According to r2SCAN+rVV10 with HSE06 band edges, F-43m CuBr(110) on C2/m Ga2O3(100) has a valence-band edge of CuBr above that of Ga₂O₃ of 2.70 eV and a conduction-band edge of CuBr above that of Ga₂O₃ of 0.716 eV.

At the r2SCAN+rVV10 with HSE06 band edges level, rhombohedral MgCN₂(112̄0) on a triclinic Mg₂V₂O₇(001) substrate shows a valence-band edge of MgCN₂ above that of Mg₂V₂O₇ of 2.82 eV and a conduction-band edge of MgCN₂ above that of Mg₂V₂O₇ of 3.62 eV.

At the r2SCAN+rVV10 with HSE06 band edges level, orthorhombic Pb₃O₄(100) on a cubic CaF₂(111) substrate shows a valence-band edge of Pb₃O₄ above that of CaF₂ of 3.42 eV and a conduction-band edge of Pb₃O₄ above that of CaF₂ of -4.33 eV.

According to r2SCAN+rVV10 with HSE06 band edges, cubic CdS(100) on an orthorhombic BaTiO₃(100) substrate, lattice match 3 has a valence-band edge of CdS above that of BaTiO₃ of 1.39 eV and a conduction-band edge of CdS above that of BaTiO₃ of -0.0178 eV.

According to r2SCAN+rVV10 with HSE06 band edges, orthorhombic NaAlF₄(010) on a cubic C(100) substrate, lattice match 2 has a valence-band edge of NaAlF₄ above that of C of -3.70 eV and a conduction-band edge of NaAlF₄ above that of C of 0.284 eV.

According to r2SCAN+rVV10 with HSE06 band edges, rhombohedral CaSnO₃(101̄4) on a cubic AlAs(110) substrate has a valence-band edge of CaSnO₃ above that of AlAs of -2.95 eV and a conduction-band edge of CaSnO₃ above that of AlAs of -0.127 eV.

At the r2SCAN+rVV10 with HSE06 band edges level, orthorhombic NdRhO₃(001) on a tetragonal HgCdTe₂(100) [zincblende (110)] substrate (remark: 4f levels left out) shows a valence-band edge of NdRhO₃ above that of HgCdTe₂ of -0.604 eV and a conduction-band edge of NdRhO₃ above that of HgCdTe₂ of 1.23 eV.

According to r2SCAN+rVV10 with HSE06 band edges, F-43m SiC(110) on F-43m TiNiSn(110) has a valence-band edge of SiC above that of TiNiSn of -0.645 eV and a conduction-band edge of SiC above that of TiNiSn of 0.983 eV.

According to r2SCAN+rVV10 with HSE06 band edges, orthorhombic ZrO₂(110) on a cubic BeSe(110) substrate has a valence-band edge of ZrO₂ above that of BeSe of -3.87 eV and a conduction-band edge of ZrO₂ above that of BeSe of -1.71 eV.

According to r2SCAN+rVV10 with HSE06 band edges, cubic BaF₂(110) on a cubic BeSe(110) substrate has a valence-band edge of BaF₂ above that of BeSe of -4.04 eV and a conduction-band edge of BaF₂ above that of BeSe of 1.45 eV.

At the r2SCAN+rVV10 with HSE06 band edges level, monoclinic As₂Se₃(010) on a rhombohedral BaTiF₆(011̄2) substrate shows a valence-band edge of As₂Se₃ above that of BaTiF₆ of 4.60 eV and a conduction-band edge of As₂Se₃ above that of BaTiF₆ of -0.0704 eV.

According to r2SCAN+rVV10 with HSE06 band edges, orthorhombic Sr₂PdO₃(001) on a cubic BN(110) substrate has a valence-band edge of Sr₂PdO₃ above that of BN of 2.57 eV and a conduction-band edge of Sr₂PdO₃ above that of BN of -1.19 eV.

At the r2SCAN+rVV10 with HSE06 band edges level, Fd-3m Y2Ti2O7(110) on F-43m CdS(110) shows a valence-band edge of Y₂Ti₂O₇ above that of CdS of -1.15 eV and a conduction-band edge of Y₂Ti₂O₇ above that of CdS of 1.24 eV.

At the r2SCAN+rVV10 with HSE06 band edges level, rhombohedral KPrS₂(101̄4) on a tetragonal SnO₂(101) substrate (remark: 4f levels left out) shows a valence-band edge of KPrS₂ above that of SnO₂ of 1.62 eV and a conduction-band edge of KPrS₂ above that of SnO₂ of 1.84 eV.

According to r2SCAN+rVV10 with HSE06 band edges, hexagonal LiO(0001) on a tetragonal AgAlSe₂(103) substrate has a valence-band edge of LiO above that of AgAlSe₂ of 0.266 eV and a conduction-band edge of LiO above that of AgAlSe₂ of 2.32 eV.

According to r2SCAN+rVV10 with HSE06 band edges, R-3 YI3(0001) on P4/nmm TmOI(001) (remark: 4f levels left out) has a valence-band edge of YI₃ above that of TmOI of -0.218 eV and a conduction-band edge of YI₃ above that of TmOI of -0.851 eV.